amorphous Si₃N₄ with 4.3 NH₂ and 4.3 NH per 100 Å² of surface, reaction N-H* + MoO2Cl2 → N-MoO2Cl* + HCl at a full inhibitor layer of CF3C2H4SH (bound by CF3C2H4SH + NH2* → C3H4SF3* + NH3; 3.4 per nm²), less one molecule per cell,, 1.16 nm² cell / rev-vdW-DF2//r²SCAN+rVV10 (remark: not checked against measurements; its edge-sharing tetrahedra may be unusually reactive; one patch of a glass that a learned potential made; the reference layer relaxed to a lower form; the slab has a lower form) / ΔE_rxn (separated reactants → adsorbed products): 0.12 eV / reaction energy from the separated reactants to the separated products: 0.56 eV
amorphous In-Ga mixed oxide with a molar In-to-Ga ratio of 1:1, H atom (of a hydroxyl; nearest O at 1.008 and 1.60 Å; its O has Ga at 1.96 Å (which has 5 O), In at 2.09 Å (6 O)) at interstitial H (charge +1; as a hydroxyl; nearest metals Ga at 2.5 Å, Ga at 2.7 Å, In at 2.7 Å, In at 2.7 Å and Ga at 2.8 Å) / HSE06 on r²SCAN geometries (remark: such values missed their lab check, which had only other elements; a learned potential made the glass) / ²H quadrupole coupling constant C_Q: 0.173 MHz / η (EFG): 0.06
Ir(cyclo[CH2CH2CHCHCH2CHCHCH])(EtCp) adsorbed on Al/Ir-terminated IrAl(110) / rev-vdW-DF2 / smallest bond length between Ir of the adsorbate and Al of the surface: 2.49 Å / shortest adsorbate-surface Ir-Ir bond length: 2.81 Å / smallest bond length between C of the adsorbate and Ir of the surface: 2.21 Å / d_max(C-C) within the adsorbate: 1.55 Å / longest intra-adsorbate Ir-C bond length: 2.22 Å
gaseous CaCl2⁺, doublet, cation of: calcium dichloride / ωB97X-D3(BJ) / distance between the central Ca atom and a coordinating Cl atom: 2.481 Å / Cl–Ca–Cl interatomic angle: 64 degrees
surface reaction SiHI₂* → SiI₂* + H* on the Si-terminated IrSi(011) surface (axes b < a < c) / r²SCAN+rVV10//rev-vdW-DF2 (remark: the same calculation in rev-vdW-DF2 missed its lab check) / E_TS − E_IS, with the adsorbed reactant as initial state: 0.51 eV
one H trapped in an O vacancy in amorphous InGaZnO₄, mean over 5 sites with 3 In + 1 Zn around the site / hybrid DFT (HSE06) (remark: a learned potential made the glass; not checked against measurements; leaves out levels buried in the valence band; some of its traps are shallow in r2SCAN, and may ionise in a larger cell) / occupied KS defect level relative to the CBM, charge state -1: -0.55 eV
amorphous mixed oxide of indium, gallium and zinc in the atomic proportions 2:2:1, In atom (bonded to 5 O and 1 H; to 5 O without the defect; 2.22 Å from the defect) at interstitial H (charge -1; as H on metal; nearest metals In at 1.9 Å, In at 2.0 Å, In at 2.2 Å, Zn at 2.9 Å and Ga at 3.2 Å) / DFT (r2SCAN) (remark: not checked against measurements; a learned potential made the glass; usually not the lowest form at this charge; without the cell's charged background, about 0.2 eV higher per unit of positive charge; with the core hole its sign may differ) / initial-state ΔBE(In 1s) vs. the In mean in the defect-free film: 0.07 eV / initial-state In 1s core-level binding energy shift relative to the same atom in the defect-free structure: -0.14 eV
amorphous Ga₂O₃, O atom (bonded to 3 Ga; 2.50 Å from the defect) at an O vacancy holding two H (charge +2; as one H on metal and a hydroxyl; the missing O was bonded to 4 Ga; nearest metals Ga at 1.8 Å, Ga at 2.1 Å, Ga at 2.2 Å, Ga at 2.4 Å and Ga at 3.3 Å) / LAK on r²SCAN geometries (remark: such values missed their lab check; a learned potential made the glass) / NQCC C_Q for ¹⁷O: -4.56 MHz
gaseous (tert-butylimido)tris(dimethylamido)tantalum (Ta(NtBu)(NMe2)3), N atom (bonded to C and Ta), isolated molecule / RPBE ΔSCF on r²SCAN+rVV10 geometries (remark: its lab check passed, but lacked some of these elements) / N 1s core-electron binding energy (CEBE) relative to vacuum after calibration to a single measured line: 401.62 eV / N 1s chemical shift referenced to the nitrogen atom bonded to 3 H in the free NH₃ molecule: -3.90 eV
monoclinic HfO2 (space group P21/c), interstitial Au, charge 0, spin 1/2, about C1 symmetry, nucleus: O with 4 Hf at 2.13 to 2.33 Å, 2.95 Å from the atom with the most spin / r²SCAN on HSE06 geometries (remark: this charge is never the stable one) / integrated spin magnetization in the atom's Voronoi volume: 0.040 electrons
the gas-phase dissociation CF2=CFCH=CH2 → C2F3 + C2H3, parent molecule: 1,1,2-trifluoro-1,3-butadiene / B2GP-PLYP-D3(BJ)//ωB97X-D3(BJ) (remark: not checked against measurements) / bond dissociation energy D_0: 5.35 eV
cation-deficient wurtzite ZnO with 2.08% of cation sites vacant to compensate Ga on 4.17% of cation sites, stress-free, one quasi-random Zn45Ga2O48 cell, single domain / hybrid DFT (HSE06) (remark: not checked against measurements) / C11: 203 GPa / C12: 113 GPa / C13: 98 GPa / C33: 206 GPa / C44: 42 GPa